{"compound": "polar orthorhombic (Pca21) ZrO2 with Y on 6.25% of the cation sites and compensating vacancies on 1.56% of the O sites", "system": "biaxially strained (-1%) (111) film, one Zr30Y2O63 special quasi-random supercell, monodomain state, direction 1 the long axis and direction 3 the polar axis, with P measured from fluorite", "method": "PBEsol", "remark": "not checked against measurements", "elastic stiffness C44 [GPa]": 77, "elastic stiffness C55 [GPa]": 77, "elastic stiffness C66 [GPa]": 111}
{"compound": "polar orthorhombic (Pca21) ZrO2 with Ca on 6.25% of the cation sites and compensating vacancies on 3.12% of the O sites", "system": "σ = 0, Zr30Ca2O62 SQS (one configuration), monodomain, direction 1 = longest axis, direction 3 = +P defined from the fluorite structure", "method": "HSE06", "remark": "not checked against measurements; the polar phase is strongly distorted", "elastic stiffness C44 [GPa]": 72, "elastic stiffness C55 [GPa]": 57, "elastic stiffness C66 [GPa]": 81}
{"compound": "polar orthorhombic (Pca21) Hf0.5Zr0.5O2 with Y on 6.25% of the cation sites and compensating vacancies on 1.56% of the O sites", "system": "biaxially strained (+3%) (111) film, one Hf15Zr15Y2O63 special quasi-random supercell, monodomain state, direction 1 the long axis and direction 3 the polar axis, with P measured from fluorite", "method": "r²SCAN+rVV10", "remark": "not checked against measurements", "elastic stiffness C44 [GPa]": 73, "elastic stiffness C55 [GPa]": 30, "elastic stiffness C66 [GPa]": 76}
{"compound": "Pca2₁ ZrO2 with 3.12% C on the cation sites", "system": "σ = 0, Zr31CO64 SQS (one configuration), monodomain, direction 1 = longest axis, direction 3 = +P defined from the fluorite structure", "method": "LDA", "remark": "not checked against measurements", "elastic stiffness C44 [GPa]": 79, "elastic stiffness C55 [GPa]": 85, "elastic stiffness C66 [GPa]": 117}
{"compound": "Gd,Ga-codoped polar orthorhombic (Pca2_1) Hf0.5Zr0.5O2 with Gd on 6.25% and Ga on 6.25% of the cation sites and compensating vacancies on 3.12% of the O sites", "system": "σ = 0, Hf14Zr14Gd2Ga2O62 SQS (one configuration), monodomain, direction 1 = longest axis, direction 3 = +P defined from the fluorite structure", "method": "HSE06", "remark": "not checked against measurements", "elastic stiffness C44 [GPa]": 75, "elastic stiffness C55 [GPa]": 60, "elastic stiffness C66 [GPa]": 100}
{"compound": "polar orthorhombic ZrO2 (Pca2₁) with N on 3.12% of anion sites, charge-compensated by vacancies on 1.56% of O sites", "system": "(111) film, biaxial misfit strain 0%, Zr32O61N2 computational cell, one domain, axis 1 longest, P defined relative to fluorite and pointing along axis 3", "method": "r2SCAN", "remark": "not checked against measurements", "elastic stiffness C44 [GPa]": 81, "elastic stiffness C55 [GPa]": 79, "elastic stiffness C66 [GPa]": 111}
{"compound": "polar orthorhombic (Pca21) ZrO2 with Ge on 6.25% of the cation sites", "system": "stress-free, one quasi-random Zr30Ge2O64 cell, single domain, axis 1 the long one and 3 along the polarization as counted from fluorite", "method": "LDA", "remark": "not checked against measurements", "elastic stiffness C44 [GPa]": 78, "elastic stiffness C55 [GPa]": 74, "elastic stiffness C66 [GPa]": 111}
{"compound": "Pca2₁ HfO2 with Mg on 6.25% and Ta on 12.5% of the cation sites", "system": "σ = 0, Hf26Ta4Mg2O64 SQS (one configuration), monodomain, direction 1 = longest axis, direction 3 = +P defined from the fluorite structure", "method": "r2SCAN", "remark": "not checked against measurements", "elastic stiffness C44 [GPa]": 90, "elastic stiffness C55 [GPa]": 82, "elastic stiffness C66 [GPa]": 125}
{"compound": "polar orthorhombic (Pca21) Hf0.5Zr0.5O2 with Ca on 6.25% of the cation sites and compensating vacancies on 3.12% of the O sites", "system": "biaxially strained (-2%) (001) film, one Hf15Zr15Ca2O62 special quasi-random supercell, monodomain state, direction 1 the long axis and direction 3 the polar axis, with P measured from fluorite", "method": "r2SCAN", "remark": "not checked against measurements", "elastic stiffness C44 [GPa]": 86, "elastic stiffness C55 [GPa]": 81, "elastic stiffness C66 [GPa]": 119}
{"compound": "polar orthorhombic (Pca21) Hf0.5Zr0.5O2 with Ge on 6.25% of the cation sites", "system": "(001) film at -1% biaxial strain, one quasi-random Hf15Zr15Ge2O64 cell, single domain, axis 1 the long one and 3 along the polarization as counted from fluorite", "method": "r2SCAN", "remark": "not checked against measurements", "elastic stiffness C44 [GPa]": 87, "elastic stiffness C55 [GPa]": 73, "elastic stiffness C66 [GPa]": 119}
{"compound": "polar orthorhombic (Pca21) Hf0.5Zr0.5O2 with Gd on 6.25% of the cation sites and compensating vacancies on 1.56% of the O sites", "system": "(111) film at -1% biaxial strain, one quasi-random Hf15Zr15Gd2O63 cell, single domain, axis 1 the long one and 3 along the polarization as counted from fluorite", "method": "PBEsol", "remark": "not checked against measurements", "elastic stiffness C44 [GPa]": 82, "elastic stiffness C55 [GPa]": 80, "elastic stiffness C66 [GPa]": 115}
{"compound": "polar orthorhombic (Pca21) ZrO2 with Y on 18.8% of the cation sites and compensating vacancies on 4.69% of the O sites", "system": "σ = 0, Zr26Y6O61 SQS (one configuration), monodomain, direction 1 = longest axis, direction 3 = +P defined from the fluorite structure", "method": "r²SCAN+rVV10", "remark": "not checked against measurements; the polar phase is strongly distorted; a more distorted form of the stress-free polar phase is lower", "elastic stiffness C44 [GPa]": 64, "elastic stiffness C55 [GPa]": 56, "elastic stiffness C66 [GPa]": 74}
{"compound": "polar orthorhombic (Pca21) Hf0.5Zr0.5O2 with Sc on 12.5% of the cation sites and compensating vacancies on 3.12% of the O sites", "system": "biaxially strained (+2%) (111) film, one Hf14Zr14Sc4O62 special quasi-random supercell, monodomain state, direction 1 the long axis and direction 3 the polar axis, with P measured from fluorite", "method": "r2SCAN", "remark": "not checked against measurements; the polar phase is strongly distorted", "elastic stiffness C44 [GPa]": 36, "elastic stiffness C55 [GPa]": 24, "elastic stiffness C66 [GPa]": 50}
{"compound": "ZrO2, polar orthorhombic Pca21 structure, O sublattice 6.25% vacant with no charge compensation", "system": "at zero stress, Zr32O60 supercell without domain walls, tensor axes: 1 long axis, 3 along P (P = 0 in fluorite)", "method": "LDA", "remark": "not checked against measurements", "elastic stiffness C44 [GPa]": 85, "elastic stiffness C55 [GPa]": 95, "elastic stiffness C66 [GPa]": 131}
{"compound": "polar orthorhombic (Pca21) ZrO2 with Co on 9.38% of the cation sites and compensating vacancies on 4.69% of the O sites", "system": "σ = 0, Zr29Co3O61 SQS (one configuration), monodomain, direction 1 = longest axis, direction 3 = +P defined from the fluorite structure", "method": "r²SCAN+rVV10", "remark": "not checked against measurements", "elastic stiffness C44 [GPa]": 63, "elastic stiffness C55 [GPa]": 68, "elastic stiffness C66 [GPa]": 88}
{"compound": "ZrO2 (Pca2₁)", "system": "(001) film with εxx = εyy = +2% in the film plane, monodomain, index 1 for the long axis, index 3 for the polarization direction relative to fluorite", "method": "r2SCAN", "remark": "not checked against measurements", "elastic stiffness C44 [GPa]": 81, "elastic stiffness C55 [GPa]": 61, "elastic stiffness C66 [GPa]": 94}
{"compound": "polar orthorhombic (Pca21) Hf0.5Zr0.5O2 with Er on 6.25% of the cation sites and compensating vacancies on 1.56% of the O sites", "system": "(001) film at -2% biaxial strain, one quasi-random Hf15Zr15Er2O63 cell, single domain, axis 1 the long one and 3 along the polarization as counted from fluorite", "method": "LDA", "remark": "not checked against measurements", "elastic stiffness C44 [GPa]": 87, "elastic stiffness C55 [GPa]": 92, "elastic stiffness C66 [GPa]": 135}
{"compound": "polar orthorhombic (Pca21) ZrO2 with Gd on 6.25% of the cation sites and compensating vacancies on 1.56% of the O sites", "system": "biaxially strained (-3%) (001) film, one Zr30Gd2O63 special quasi-random supercell, monodomain state, direction 1 the long axis and direction 3 the polar axis, with P measured from fluorite", "method": "r²SCAN+rVV10", "remark": "not checked against measurements", "elastic stiffness C44 [GPa]": 72, "elastic stiffness C55 [GPa]": 85, "elastic stiffness C66 [GPa]": 129}
{"compound": "polar orthorhombic (Pca21) Hf0.5Zr0.5O2 with Gd on 18.8% of the cation sites and compensating vacancies on 4.69% of the O sites", "system": "σ = 0, Hf13Zr13Gd6O61 SQS (one configuration), monodomain, direction 1 = longest axis, direction 3 = +P defined from the fluorite structure", "method": "r2SCAN", "remark": "not checked against measurements; the polar phase is strongly distorted; a more distorted form of the stress-free polar phase is lower", "elastic stiffness C44 [GPa]": 60, "elastic stiffness C55 [GPa]": 64, "elastic stiffness C66 [GPa]": 78}
{"compound": "polar orthorhombic (Pca21) Hf0.5Zr0.5O2 with Y on 18.8% of the cation sites and compensating vacancies on 4.69% of the O sites", "system": "σ = 0, Hf13Zr13Y6O61 SQS (one configuration), monodomain, direction 1 = longest axis, direction 3 = +P defined from the fluorite structure", "method": "r2SCAN", "remark": "not checked against measurements; the polar phase is strongly distorted; a more distorted form of the stress-free polar phase is lower", "elastic stiffness C44 [GPa]": 70, "elastic stiffness C55 [GPa]": 61, "elastic stiffness C66 [GPa]": 85}
{"compound": "polar orthorhombic (Pca21) HfO2 with Sm on 12.5% of the cation sites and compensating vacancies on 3.12% of the O sites", "system": "σ = 0, Hf28Sm4O62 SQS (one configuration), monodomain, direction 1 = longest axis, direction 3 = +P defined from the fluorite structure", "method": "r²SCAN+rVV10", "remark": "not checked against measurements", "elastic stiffness C44 [GPa]": 80, "elastic stiffness C55 [GPa]": 58, "elastic stiffness C66 [GPa]": 104}
{"compound": "polar orthorhombic (Pca21) ZrO2 with Gd on 6.25% of the cation sites and compensating vacancies on 1.56% of the O sites", "system": "σ = 0, Zr30Gd2O63 SQS (one configuration), monodomain, direction 1 = longest axis, direction 3 = +P defined from the fluorite structure", "method": "HSE06", "remark": "not checked against measurements", "elastic stiffness C44 [GPa]": 77, "elastic stiffness C55 [GPa]": 70, "elastic stiffness C66 [GPa]": 106}
{"compound": "polar orthorhombic (Pca21) Hf0.5Zr0.5O2 with Sc on 6.25% of the cation sites and compensating vacancies on 1.56% of the O sites", "system": "biaxially strained (+1%) (111) film, one Hf15Zr15Sc2O63 special quasi-random supercell, monodomain state, direction 1 the long axis and direction 3 the polar axis, with P measured from fluorite", "method": "r2SCAN", "remark": "not checked against measurements", "elastic stiffness C44 [GPa]": 81, "elastic stiffness C55 [GPa]": 72, "elastic stiffness C66 [GPa]": 110}
{"compound": "Pca2₁ HfO2 with Sc on 12.5% and Ta on 12.5% of the cation sites", "system": "σ = 0, Hf24Sc4Ta4O64 SQS (one configuration), monodomain, direction 1 = longest axis, direction 3 = +P defined from the fluorite structure", "method": "PBEsol", "remark": "not checked against measurements", "elastic stiffness C44 [GPa]": 88, "elastic stiffness C55 [GPa]": 88, "elastic stiffness C66 [GPa]": 129}
{"compound": "polar orthorhombic (Pca21) ZrO2 with Pb on 9.38% of the cation sites and compensating vacancies on 4.69% of the O sites", "system": "σ = 0, Zr29Pb3O61 SQS (one configuration), monodomain, direction 1 = longest axis, direction 3 = +P defined from the fluorite structure", "method": "HSE06", "remark": "not checked against measurements", "elastic stiffness C44 [GPa]": 73, "elastic stiffness C55 [GPa]": 51, "elastic stiffness C66 [GPa]": 80}
{"compound": "polar orthorhombic (Pca21) ZrO2 with Y on 12.5% of the cation sites and compensating vacancies on 3.12% of the O sites", "system": "biaxially strained (0%) (111) film, one Zr28Y4O62 special quasi-random supercell, monodomain state, direction 1 the long axis and direction 3 the polar axis, with P measured from fluorite", "method": "PBEsol", "remark": "not checked against measurements; a more distorted form of the stress-free polar phase is lower", "elastic stiffness C44 [GPa]": 66, "elastic stiffness C55 [GPa]": 64, "elastic stiffness C66 [GPa]": 94}
{"compound": "polar orthorhombic (Pca21) ZrO2 with Ga on 6.25% of the cation sites and compensating vacancies on 1.56% of the O sites", "system": "(001) film at -1% biaxial strain, one quasi-random Zr30Ga2O63 cell, single domain, axis 1 the long one and 3 along the polarization as counted from fluorite", "method": "r²SCAN+rVV10", "remark": "not checked against measurements", "elastic stiffness C44 [GPa]": 72, "elastic stiffness C55 [GPa]": 68, "elastic stiffness C66 [GPa]": 109}
{"compound": "Ca-doped, O-deficient Pca2_1 Hf0.5Zr0.5O2 with Ca on 3.12% of cation sites and O vacancies on 1.56% (charge-compensating) plus 3.12% (uncompensated) of the O sites", "system": "σ = 0, Zr16Hf15CaO61 SQS (one configuration), monodomain, direction 1 = longest axis, direction 3 = +P defined from the fluorite structure", "method": "r2SCAN", "remark": "not checked against measurements", "elastic stiffness C44 [GPa]": 82, "elastic stiffness C55 [GPa]": 78, "elastic stiffness C66 [GPa]": 112}
{"compound": "Al,Si-codoped polar orthorhombic (Pca2_1) Hf0.5Zr0.5O2 with Al on 6.25% and Si on 3.12% of the cation sites and compensating vacancies on 1.56% of the O sites", "system": "σ = 0, Zr15Hf14Al2SiO63 SQS (one configuration), monodomain, direction 1 = longest axis, direction 3 = +P defined from the fluorite structure", "method": "HSE06", "remark": "not checked against measurements; the polar phase is strongly distorted", "elastic stiffness C44 [GPa]": 77, "elastic stiffness C55 [GPa]": 25, "elastic stiffness C66 [GPa]": 80}
{"compound": "polar orthorhombic (Pca21) HfO2 with La on 6.25% of the cation sites and compensating vacancies on 1.56% of the O sites", "system": "(001) film at -2% biaxial strain, one quasi-random Hf30La2O63 cell, single domain, axis 1 the long one and 3 along the polarization as counted from fluorite", "method": "LDA", "remark": "not checked against measurements", "elastic stiffness C44 [GPa]": 93, "elastic stiffness C55 [GPa]": 96, "elastic stiffness C66 [GPa]": 137}
{"compound": "polar orthorhombic (Pca21) ZrO2 with Sm on 12.5% of the cation sites and compensating vacancies on 3.12% of the O sites", "system": "σ = 0, Zr28Sm4O62 SQS (one configuration), monodomain, direction 1 = longest axis, direction 3 = +P defined from the fluorite structure", "method": "r2SCAN", "remark": "not checked against measurements; a more distorted form of the stress-free polar phase is lower", "elastic stiffness C44 [GPa]": 68, "elastic stiffness C55 [GPa]": 61, "elastic stiffness C66 [GPa]": 92}
{"compound": "Hf0.5Zr0.5O2:(V,N) in the polar Pca2₁ phase, 6.25% cation-site V and 3.12% anion-site N", "system": "σ = 0, Hf15Zr15V2O62N2 SQS (one configuration), monodomain, direction 1 = longest axis, direction 3 = +P defined from the fluorite structure", "method": "r²SCAN+rVV10", "remark": "not checked against measurements", "elastic stiffness C44 [GPa]": 86, "elastic stiffness C55 [GPa]": 78, "elastic stiffness C66 [GPa]": 119}